Simulation summary

interstitial H in amorphous In-Zn oxide (In:Zn = 1:3), 153-atom sample no. 1 by DFT (r2SCAN) (remark: a learned potential made the glass; not checked against measurements) → average site energy over all O sites, referenced to the lowest-energy configuration found, q = +1 0.64 eV, σ(E) across all O sites at charge +1 0.33 eV
gas-phase MnCl(CO)$_2$ fragmentation yielding MnCl(CO) and CO by CCSD(T)//ωB97X-D3(BJ) (remark: not checked against measurements; spin-contaminated) → bond dissociation energy D_0 0.63 eV
wurtzite ZnO doped with 41.7% Be on the cation sites, zero stress, one Zn$_{28}$Be$_{20}$O$_{48}$ special quasirandom structure (SQS) by r2SCAN+rVV10 (remark: not checked against measurements) → squared thickness-mode coupling factor k_t² 3.1 %
the reaction MoCl4* → MoCl3* + Cl* on Mo(110) precovered with 3.6 C2H5 per nm², 1.12 nm² cell by RPBE//rev-vdW-DF2 (remark: it may split as it lands; further bonds break past the saddle) → forward barrier E$_a$,fwd, referenced to the adsorbed reactant 0.20 eV